First-principles data

[rev-vdW-DF2] trigonal TiPtSe2Te2 (P-3m1, trigonal), at 4 GPa: change in volume = -6.762 %
[DFT (r2SCAN)] WMoO6 (P4/nmm), at 10 GPa: change in volume = -5.704 %